According to DFT (PBEsol), Ca₄Au₄AsP₃ (space group Imm2) has a B0 of 76 GPa.

At the DFT (PBEsol) level, CdZnSeTe (space group R3m) shows a B0 of 51 GPa.